Calculated properties

Formula	System	Method	Remark	Result
atomic Zn on Ru(0001)	-	r²SCAN+rVV10//rev-vdW-DF2	the same calculation in rev-vdW-DF2 missed its lab check	E_ads (negative if bound) -2.07 eV; E_f vs. bulk Zn -0.40 eV
4H-SiC	B_Si-P_Si pair, 4H polytype, charge 0, on the Si site with 4 C at 1.89 to 1.90 Å and the Si site with 4 C at 1.88 to 1.89 Å	DFT-r2SCAN	such values missed their lab check	initial-state Si 2p BE shift vs. pristine bulk (one atom, 3.4 Å from defect center) -0.17 eV; initial-state Si 2p BE shift vs. pristine bulk (one atom, 3.8 Å from defect center) -0.18 eV; ΔEB(Si 2p) relative to the perfect crystal (initial state, mean of 2 atoms 4.4 Å from the defect centre) -0.18 eV; initial-state Si 2p BE shift vs. pristine bulk (one atom, 4.6 Å from defect center) 0.20 eV
CNH2(ads) → NH2(ads) + C(ads) on Mo(110)	-	rev-vdW-DF2	this method missed its lab check	reaction barrier measured from the adsorbed reactant 1.04 eV
gaseous Ni(SiH3)Cp	-	PW6B95-D3(BJ)//ωB97X-D3(BJ)	the singlet is spin-contaminated, so the true gap may be twice this	singlet energy relative to the triplet 33.7 kJ mol⁻¹